DFT results

| Compound | Space group | Method | Result |
|---|---|---|---|
| C15H17F2NO2 | P2_1, monoclinic | HSE06 hybrid DFT | calculated direct band gap 3.76 eV; calculated band gap including spin-orbit coupling 3.76 eV |
| BaHfAu2Ga2 | P-6m2, hexagonal | r2SCAN meta-GGA | calculated band gap including spin-orbit coupling 0.00 eV |
| Au4ZnSn | P2/m, monoclinic | r2SCAN meta-GGA | ρλ product along the least favorable axis 12.5 ×10⁻¹⁶ Ω m² |
| Sc8RuAg2 | C2/m, monoclinic | r2SCAN meta-GGA | first-neighbor distance r(Sc–Ru) 2.66 angstrom; first-neighbor distance r(Sc–Ag) 2.71 angstrom |
| Pd2PtSn4 | C2/m | r2SCAN meta-GGA | atomic volume 21 A^3/atom |
| Fe2Ni8Ge | C2/m, monoclinic | r2SCAN meta-GGA | intraband plasma frequency 4.83 eV; rms electron group velocity at E_F 3.79 ×10⁵ m/s; electrical resistivity times electron MFP 10.7 ×10⁻¹⁶ Ω m²; lowest plasma frequency ω_p 4.54 eV; maximum Drude plasma frequency 5.20 eV; resistivity–mean free path product along the best axis 8.38 ×10⁻¹⁶ Ω m² |
| Hf2CuC | Cmcm, orthorhombic | r2SCAN meta-GGA | optical absorption per unit volume of a small spherical particle in water between 400 and 700 nm 17 μm²/μm³; optical absorption per unit volume of a small spherical particle in water between 700 and 1350 nm 5.6 μm²/μm³ |
| Zr10Bi3Sb3 | P-62m, hexagonal | r2SCAN meta-GGA | interband ε_2 at 0.5 eV 61; interband ε_2 at 0.75 eV 38; interband ε_2 at 1 eV 33; interband ε_2 at 1.25 eV 28; interband ε_2 at 1.5 eV 28; interband ε_2 at 2 eV 17 |
| Ca3Pt4Al7 | C2/m | r2SCAN meta-GGA | density of states at the Fermi energy including spin-orbit interaction 0.35 per eV per atom; cohesive energy including spin-orbit coupling 4.63 eV per atom |
| Hf3Ti2Zn3 | Immm, orthorhombic | r2SCAN meta-GGA | Bader volume averaged over Hf sites 18.3 Å^3; Bader volume averaged over Ti sites 14.3 Å^3; Bader volume averaged over Zn sites 19.5 Å^3 |
| ScCo2Si2 | I4/mmm | r2SCAN meta-GGA | interband ε_2 at 0.5 eV 48; interband ε_2 at 0.75 eV 41; interband ε_2 at 1 eV 29; interband ε_2 at 1.25 eV 25; interband ε_2 at 1.5 eV 21; interband ε_2 at 2 eV 13 |
| Pa2NpO7 | R-3m, rhombohedral | r2SCAN meta-GGA | net spin moment 0.3 μ_B/atom |